Computed values

[r2SCAN] InHfS2 (R3m): wavelength at the reflectance minimum = 560 nm, reflectance at the dip minimum = 13 %
[r2SCAN+rVV10] SbSe₂Te₃Y₆ (C2/m): wavelength at the reflectance minimum = 510 nm, reflectance at the dip minimum = 19 %
[r2SCAN] TiMoS3 (P21/m): wavelength at the reflectance minimum = 570 nm, reflectance at the dip minimum = 33 %
[r2SCAN] MnNi₂Ta (P4/mmm): wavelength at the reflectance minimum = 630 nm, reflectance at the dip minimum = 55 %
[r2SCAN] ScSe₄Y₃ (Cmmm): wavelength at the reflectance minimum = 400 nm, reflectance at the dip minimum = 5 %
[r2SCAN] GaNi₃Si₄Y₂ (P4̄m2): wavelength at the reflectance minimum = 690 nm, reflectance at the dip minimum = 45 %
[r2SCAN] As₃GeSc₄ (Pm3̄m): wavelength at the reflectance minimum = 600 nm, reflectance at the dip minimum = 36 %
[r2SCAN] BaGa₄La (Immm): wavelength at the reflectance minimum = 630 nm, reflectance at the dip minimum = 40 %
[r2SCAN] Al₂Cu₄ScZr (P4/mmm): wavelength at the reflectance minimum = 440 nm, reflectance at the dip minimum = 34 %
[r2SCAN] Ga₂Ru₃Sc (P3̄m1): wavelength at the reflectance minimum = 550 nm, reflectance at the dip minimum = 38 %
[r2SCAN] ordered LaGa₀.₅Al₁.₅ (Fmmm): wavelength at the reflectance minimum = 580 nm, reflectance at the dip minimum = 46 %
[r2SCAN] C₃S₆ScTa₆ (C2/m): wavelength at the reflectance minimum = 470 nm, reflectance at the dip minimum = 30 %
[r2SCAN] B₃Nb₄Sn (P6₃/mmc): wavelength at the reflectance minimum = 700 nm, reflectance at the dip minimum = 46 %
[r2SCAN] ScCr2Al4 (I4/mmm): wavelength at the reflectance minimum = 520 nm, reflectance at the dip minimum = 49 %
[r2SCAN] HfMoP (P-62m): wavelength at the reflectance minimum = 420 nm, reflectance at the dip minimum = 48 %
[r2SCAN] BiIn₂O₈Te (Cmmm): wavelength at the reflectance minimum = 660 nm, reflectance at the dip minimum = 13 %